First-principles data

Task: estimate the revPBE result for a 2D sheet of BiCl3 (bismuth(III) chloride) (uniaxial strain ε_yy = +1.6%, y in-plane and ⊥ shortest lattice vector).
Answer: electron band mass 0.84 m_0

Task: estimate the PBEsol result for spinel nickel orthogermanate (ε_biax = -1.6% in the (001) plane).
Answer: net spin moment 0.57 μB/atom

Q: What does HSE06@PBE give for a 2D sheet of BiSbSeTe2 (+3% uniaxial strain along the shortest lattice vector, other dimensions fixed)?
A: The electron affinity (EA) is 4.46 eV.

Task: estimate the HSE06@PBE result for Mo4SeTe7 in P3m1, no. 156.
Answer: theoretical VBM–CBM gap 0.89 eV

Q: What does PBE give for GaAlO3 in R3c?
A: The total-energy difference E − E(ordered R32) is -6.398 meV/atom.

Task: estimate the r²SCAN result for Li2RhPtGa4 in R-3m (-1% biaxial strain in the (0001) plane).
Answer: volume per atom 13.7 Å³ per atom

Task: estimate the PET-OMat-S+D3(BJ) (machine-learned potential) result for Ga8TeSe7 in P3m1, no. 156 (remark: without LO-TO splitting).
Answer: highest Γ-point phonon frequency 296 cm-1

Q: What does r²SCAN give for Sr2Pd4As2SbP in P4mm, no. 99 (ε_biax = +2.4% in the (100) plane)?
A: The c-axis length is 10.76 Å, the density is 7.187 g/cm³, the ⟨d_NN⟩ is 2.696 Å, the smallest first-neighbour distance of antimony is 2.669 Å, the largest Sb–ligand distance in the first coordination shell is 2.822 Å and the strain along the (100) plane normal is -1.822 %.

Task: estimate the PET-OMAD-S (machine-learned potential) result for 1T-tantalum disulphide (remark: doubtful: it includes the strain energy of another functional's geometry).
Answer: E − E_2H 19.52 meV/atom

Q: What does r²SCAN give for Sb3B5As8 in Pm?
A: The E_f is 0.21 eV per atom.

Q: What does rVV10 give for SnGe3S2Se2 in Pm, no. 6 (ε_biax = +2.4% in the (001) plane)?
A: The largest Sn–ligand distance in the first coordination shell is 2.843 Å and the strain along the (001) plane normal is -1.348 %.

Task: estimate the PW91 result for NiRhAl2 in P4/mmm, no. 123.
Answer: E_f -0.86 eV per atom

Q: What does MS2 give for Ga2AlBAs4 in Pm, no. 6 (+0.75% [100] uniaxial strain)?
A: The directional harmonic mean hole mass ⟨1/m_h*⟩⁻¹ is 0.171 m_0.

Task: estimate the PBE result for a 2D sheet of MoTe2 (molybdenum(IV) telluride).
Answer: mean 2D Young's modulus 77.26 N/m

Q: What does r²SCAN give for ZrVN2 in P4/mmm, no. 123 (remark: doubtful)?
A: The E_f is -1.53 eV per atom.

Q: What does SevenNet-0+D3(BJ) (machine-learned potential) give for Ga2TeSe in P-6m2, no. 187 (+1.6% [1-100] uniaxial strain)?
A: The lowest optical-branch frequency at the BZ center (negative for an imaginary mode) is 16.71 cm-1.